We ran LDA on CoPTe (Pmn21) and found that its mean density of states in a window of roughly ±0.2 eV centred on E_F is 0.219 states/eV per atom.
When hexagonal SnAs (P63/mmc) is calculated with PBEsol+D3(BJ), the mean density of states in a window of roughly ±0.2 eV centred on E_F is 0.270 states/eV per atom and the avg. Fermi velocity v_F is 9.920 10⁵ m/s.
We ran GGA-PBEsol on the (11-20) surface plane of hexagonal MoHfN2 (P-6m2) (5.9 Å slab) and found that its mean density of states in a window of roughly ±0.2 eV centred on E_F is 0.592 states/eV per atom.
When the (110) surface plane of tetragonal RuMo2Ti2 (I4/mmm) (4.4 Å slab) is calculated with rev-vdW-DF2, the mean density of states in a window of roughly ±0.2 eV centred on E_F is 1.188 states/eV per atom.
When tetragonal Ag2Au3 (P4/m) is calculated with BEEF-vdW, the mean density of states in a window of roughly ±0.2 eV centred on E_F is 0.253 states/eV per atom.
When a thin (110)-oriented layer of CuScY (approximately 12 Å thick, indexed in the ordered unit cell, with Zn on the outermost Cu sites) is calculated with BLYP, the mean density of states in a window of roughly ±0.2 eV centred on E_F is 1.448 states/eV per atom.
When the (110) surface plane of tetragonal AlCuAg2 (P4mm) (8.5 Å slab) is calculated with r²SCAN (remark: doubtful), the mean density of states in a window of roughly ±0.2 eV centred on E_F is 0.348 states/eV per atom.
When the (10-10) surface plane of hexagonal PtScMg (P-62m) (12.3 Å slab) is calculated with GGA-PBEsol, the mean density of states in a window of roughly ±0.2 eV centred on E_F is 0.805 states/eV per atom.
When a (010) film of Hf2ZrIn3 (about 13 Å thick ({110} on the underlying tetragonal axes), with Ga for the outermost In) is calculated with HSE06, the mean density of states in a window of roughly ±0.2 eV centred on E_F is 0.533 states/eV per atom.
We ran LDA on tetragonal Co2HfB2 (I4/mmm) and found that its mean density of states in a window of roughly ±0.2 eV centred on E_F is 0.380 states/eV per atom.
We ran GGA-PBEsol on the (10-10) surface of TaWGe (P-62m) (18.3 Å film) and found that its mean density of states in a window of roughly ±0.2 eV centred on E_F is 0.483 states/eV per atom.
We ran r²SCAN on the (100) surface plane of tetragonal CuPdPtHf (I-4m2) (4.0 Å slab) and found that its mean density of states in a window of roughly ±0.2 eV centred on E_F is 0.726 states/eV per atom.